[r2SCAN+rVV10] hexagonal BaAgSb (0001) covered by apatite Ca5P3O12F (0001): work of separation per unit area = 0.714 J/m2, shortest interatomic distance across the interface = 2.70 Å, interfacial dipole shift = 0.286 eV
[r2SCAN+rVV10] cubic Ge (100) covered by tetragonal Ba2ZnN2 (001): shortest interatomic distance across the interface = 1.97 Å, interfacial dipole shift = -3.30 eV
[r2SCAN+rVV10 with HSE06 band edges] P4/mmm TiAlN2(001) [rock salt (100)] on R-3 ZnTiO3(10-14) (remark: this method failed a lab check: a barrier's change between two metals on one substrate): electron injection barrier = 0.582 eV, hole injection barrier = 4.18 eV
[r2SCAN with HSE06 band edges] Ag–AlP (001) interface (remark: this method failed a lab check: a barrier's change between two contacts on one III–V crystal; this method failed a lab check: a barrier's change between two nitrides or other such compounds on Si or Ge): electron injection barrier = 0.889 eV, hole injection barrier = 1.37 eV